## AlPd4Sb (space group Pnma, no. 62)
r2SCAN results
net spin moment: 0.0 μB per atom

## IrSnSe (space group P2_1/c, no. 14)
r2SCAN results
DOS effective mass of electrons mde: 2.59 m_e
hole density-of-states effective mass: 0.62 m_e
average effective mass of holes with the r²SCAN functional: 0.40 m_e
closest approach in energy of the next band to the lowest conduction band in the vicinity of the CBM: 0.42 eV
lightest principal electron mass: 1.89 m_e
electron effective mass in the heaviest direction: 2.55 m_e

## Pd6Ca2Sb (space group R-3m, no. 166), (0001) slab
r2SCAN results
workfunction: 4.2 eV

## In3Hf10Sb3 (space group P-62m, no. 189)
r²SCAN+rVV10 results
heat of formation: -0.4 eV/atom

## 2H-BaCoO3 (space group P63/mmc)
r²SCAN+U results
ρ_calc: 6.13 g/cm3
decomposition energy ΔEd (compound minus competing phases): -28 meV per atom
expt.: density = 6.1 g/cm³ (BaNiO3 type)

## Ca2Al3Ge (space group Cm)
r2SCAN results
ρ_calc: 2.93 g/cm3
decomposition energy ΔEd (compound minus competing phases): 79 meV per atom
crystal binding energy relative to isolated atoms: 3.52 eV/atom
total DOS at the Fermi energy: 0.40 per eV per atom

## ZrMoN2 (space group Pnma)
a search for hops corrected in HSE06 (with a learned potential, which alone relaxed some or all structures) results
remark: here with no correction for the supercell's size
lowest barrier to long-range interstitial Cu migration with the HSE06 hybrid functional: 0.329 eV

## HfSbH (space group P-6m2, no. 187), (11-22) slab
r2SCAN results
E_surf: 1.2 J m-2

## Au2RbSb2 (space group C2/m, no. 12), (40-1) slab
r²SCAN+rVV10 results
E_surf: 0.4 J m-2

## Rh3CaB2 (space group P6/mmm, no. 191)
r2SCAN results
heat of formation: -0.7 eV/atom

## Pt3PdAg2S8 (space group P2/m, no. 10)
r²SCAN+rVV10 results
mean atomic volume: 19 Å³ per atom

## V6Si5 (space group Ibam), (121) surface
r2SCAN results
E_surf: 2.3 J m-2

## Zr8Al4Fe3Ca12SbSi4O48 (space group C2, no. 5)
r²SCAN+U results
remark: the magnetic order is undecided
site magnetic moment (max.): 3.79 μB
Js: 0.00 T
energy advantage of parallel spin alignment over the best alternative arrangement: -6 meV per magnetic atom

## AgCuIn2Te2Se2 (space group C2)
a search for surface states (r²SCAN+rVV10) results
remark: may differ on a face or cut of like energy
computed extent of unoccupied surface states into the band gap: 0.00 eV
computed intrusion of filled surface bands into the bulk gap: 0.00 eV
computed part of the energy gap Eg taken up by surface states: 0.00 eV

## Al3Cu2Ba (space group Cmcm, no. 63)
r²SCAN+rVV10 results
ρ_calc: 5.07 g/cm3
decomposition energy ΔEd (compound minus competing phases): -43 meV per atom
crystal binding energy relative to isolated atoms: 3.96 eV/atom
total DOS at the Fermi energy: 0.21 per eV per atom

## CdSnSb2 (space group I-42d)
HSE06 results
computed min. direct gap: 0.20 eV
bandgap calculated with spin–orbit coupling (SOC): 0.00 eV